| Compound | System | Theory | Remark | Clamped-ion permittivity ε∞,a | High-frequency relative permittivity ε∞ in the b direction | Electronic (ion-clamped) permittivity along c |
|---|---|---|---|---|---|---|
| perovskite-structured SrTiO3 | I4cm film in (001) orientation, strained -2% along both in-plane directions, a ≤ b in the pseudocubic basis | PBEsol on r2SCAN+rVV10 geometries | this method missed its lab check | 6.23 | 6.23 | 5.75 |
| (Sr, Ta) co-doped rutile TiO2 with 1 Sr and 2 Ta on Ti sites in 8 formula units | lowest-energy configuration found, relaxed to zero stress, space group Cm, parent rutile axes with a ≤ b | PBEsol | the same calculation in PBEsol on the r2SCAN+rVV10 structure missed its lab check | 5.07 | 5.07 | 6.01 |
| rutile TiO2/SiO2 (110) superlattice | 1 and 3 cation planes in turn, stress-free, space group Pmm2, the ideal rutile cell's axes a ≤ b | PBEsol on r2SCAN+rVV10 geometries | this method missed its lab check | 4.34 | 4.34 | 4.90 |
| (Y, Ta) co-doped SrTiO3 perovskite (1 Y and 1 Ta on Ti sites per 4 f.u.) | lowest-energy config. found, stress = 0, SG P1, pseudocubic a ≤ b ≤ c | PBEsol on r2SCAN+rVV10 geometries | this method missed its lab check | 5.06 | 4.91 | 4.92 |
| TiO2 crystallized in the anatase phase | (112)-oriented film under -0.5% biaxial strain, space group C2/c, axes of the ideal anatase cell with a ≤ b | LDA | the same calculation in PBEsol on the r2SCAN+rVV10 structure missed its lab check | 6.90 | 6.90 | 6.28 |
| CaTiO3 (perovskite, 8 f.u. cell, 1 Sn in place of Ti) | stress-free, space group P1, pseudocubic axes a ≤ b ≤ c | LDA | the same calculation in PBEsol on the r2SCAN+rVV10 structure missed its lab check | 5.93 | 5.97 | 5.95 |
| rutile TiO2 with 2 Ga for Ti and 1 O vacancy in 8 formula units | lowest arrangement found, (110) film clamped to the lattice of RuO2, space group P1, the ideal rutile cell's axes a ≤ b | PBEsol | the same calculation in PBEsol on the r2SCAN+rVV10 structure missed its lab check; for one orientation of the dopants | 6.04 | 6.20 | 6.94 |
| rocksalt MgO with 1 Mg replaced by Be in a supercell of 16 formula units | (111) film at +1% biaxial strain, space group Cm, pseudocubic axes a ≤ b ≤ c | PBEsol on r2SCAN+rVV10 geometries | this method missed its lab check | 3.19 | 3.20 | 3.20 |